Calculated properties

[DFT (r2SCAN)] polar orthorhombic (Pca21) HfO2 with Lu on 12.5% of the cation sites and Ta on 12.5% of the cation sites, zero external stress, one Hf24Lu4Ta4O64 SQS supercell, one domain, index 1 for the long axis and 3 for the polar axis, pointing along P relative to fluorite (remark: not checked against measurements): elastic constant C11 = 353 GPa, elastic constant C22 = 399 GPa, elastic constant C33 = 390 GPa, elastic constant C23 = 128 GPa, elastic constant C13 = 101 GPa, elastic constant C12 = 134 GPa